Simulation summary

BaAg2InSe4 in #121, (100) surface plane, t_film = 7.2 Å by PBEsol => work function 5.70 eV
Co2AuCu3Sn6 in #149, (11-20) surface plane, t_film = 10.6 Å by HSE06 => work function 4.42 eV
Fe2Co in #164, (11-20) surface plane, t_film = 7.9 Å by PBEsol => work function 4.96 eV
PtAgCu2 in P4/mmm, (110) surface, 5.9 Å film by PBEsol => work function 5.02 eV
AlNbCN in #156, (11-20) surface plane, t_film = 8.1 Å by r²SCAN+SOC => work function 3.65 eV
Nb2WSi2 in #127, (100) surface plane, t_film = 13.1 Å by WC => work function 4.18 eV
CrAu8 in I4/mmm, (110) surface, 12.2 Å film by PBEsol => work function 5.06 eV
Sr3InAlSi2 in #44, (010) surface plane, t_film = 4.8 Å by HSE12s => work function 2.45 eV
Hf2Zr3C5 in C2/m, (100) surface, 19.0 Å film by HSE06 => work function 3.57 eV
Ir4Al, (100) thin film, slab thickness ca. 9 Å, Miller indices {310} referred to the underlying cubic lattice by PBEsol => work function 4.93 eV
VNi2Te3 in P21/m, sheet, 2 layers by HSE06+D3(BJ) => work function 4.85 eV
Ti2CoGa in #123, (110) surface plane, t_film = 5.9 Å by r²SCAN+rVV10 => work function 4.22 eV
AgInBi in #71, (100) surface plane, t_film = 8.3 Å by HISS (remark: doubtful) => work function 4.20 eV
MnCu3Al4 in #123, (110) surface plane, t_film = 10.3 Å by PBEsol => work function 4.57 eV
La2Pd6Al, (10-10) thin film, thickness ≈ 10 Å, indices referred to the ordered cell, Lu substituted for the outermost La by HSE06 (remark: doubtful) => work function 3.60 eV
Co6GaAl5 in Cmmm, (010) surface, 12.0 Å film by OFR2 => work function 4.86 eV
CaZn2GaSi, (100) thin film, thickness ≈ 8 Å, indices referred to the ordered cell, La substituted for the outermost Ca by HSE06 => work function 3.60 eV
Zr4CoGa in #124, (101) surface plane, t_film = 6.2 Å by r²SCAN+SOC => work function 3.66 eV
Ta4N5 in #87, (100) surface plane, t_film = 13.6 Å by HSE06 => work function 2.77 eV
CrIr3 in P63/mmc, (0001) surface, 6.4 Å film by r2SCAN (remark: doubtful) => work function 5.24 eV
LaPdAuGe2 in #129, (100) surface plane, t_film = 4.4 Å by HSE06 => work function 4.15 eV
V2TiMoO8 in Immm, (010) surface, 9.8 Å film by HSE06 => work function 5.22 eV
CaY4Pt5 in #123, (101) surface plane, t_film = 13.5 Å by r2SCAN => work function 3.66 eV
ScZr2Fe in #62, (001) surface plane, t_film = 8.5 Å by PBEsol => work function 3.77 eV